Calculated properties

[r²SCAN] cubic NpTbK2O6 [Fm-3m]: E_form = -2.87 eV per atom
[r²SCAN] orthorhombic Y4GeO8 [Pnma]: E_form = -3.45 eV per atom
[r²SCAN] ScCoRuSi [F-43m]: E_form = -0.63 eV per atom
[r²SCAN+rVV10] Ba2YScS5 [Cmc21]: E_form = -2.40 eV per atom
[r²SCAN+rVV10] CH7NO [Pbca]: E_form = -0.46 eV per atom
[r²SCAN+rVV10] monoclinic ZnTlLiBr4 [P2_1/m]: E_form = -1.18 eV per atom
[r²SCAN+rVV10] rhombohedral Bi2Pb4Te2Se5 [R-3m]: E_form = -0.55 eV per atom
[r²SCAN] hexagonal Sn2CuZr6 [P-62m]: E_form = -0.41 eV per atom
[r²SCAN] tetragonal Ta2YGe2 [I4/mmm]: E_form = -0.60 eV per atom
[r²SCAN+rVV10] BaLuAgSe3 [Cmcm]: E_form = -1.75 eV per atom
[r²SCAN+rVV10] rhombohedral RhBa8P3Cl4 [R-3m]: E_form = -1.82 eV per atom
[r²SCAN+rVV10] cubic TaKBr6 [F-43m]: E_form = -1.28 eV per atom
[r²SCAN+rVV10] RbGa2I8 [C2/m]: E_form = -0.64 eV per atom
[r²SCAN] tetragonal PdNi15Sb4 [P4/mmm]: E_form = -0.06 eV per atom
[r²SCAN+rVV10] monoclinic MnAg2P2S6 [C2/c]: E_form = -0.46 eV per atom
[r²SCAN] Ba2AuGe3 [Fmmm]: E_form = -0.73 eV per atom